DFT results

## platinum antimonide Pt₈Sb [I4/mmm, No. 139]
SCAN+rVV10 results
remark: doubtful: it includes the strain energy of another functional's geometry
formation energy: -0.06 eV per atom

## Sb2AsS2 [C2/m], Pd substituting for S (3-fold site), 1 in 12
r2SCAN+rVV10 results
substitution energy: 1.04 eV

## Mg₃La₄Y intermetallic [P4/mmm, No. 123], (110)-oriented surface, 13.6-Å-thick slab
MGGAC results
density of states within about 0.2 eV of the Fermi level: 1.173 states/eV per atom

## Nb₂Pd₉Bi intermetallic [P4/mmm, No. 123], neutral niobium vacancy (V_Nb), relative to the pure elements, supercell of 24 atoms
HSE06 results
remark: doubtful: it includes the strain energy of another functional's geometry
formation energy: 1.54 eV